DFT results

When NiSi(001) contact to Si(001) with boron substituted for silicon at the interface (1.12×10¹⁴ per cm²) is calculated with r²SCAN (remark: another sort of site lies lower; an idealized interface; this method failed its lab check), the n-type SBH is 0.68 eV and the SBH for holes is 0.10 eV. When aluminum contact on silicon, Al(001)/Si(001), with germanium replacing silicon at the interface (1.69×10¹⁴ per cm²) is calculated with r²SCAN (remark: an idealized interface; this method failed its lab check), the Schottky barrier height change for electrons relative to the clean interface is -0.01 eV.